First-principles data

When KBrF6 (R-3) is calculated with DFT (r2SCAN), the formation energy is -1.59 eV/atom.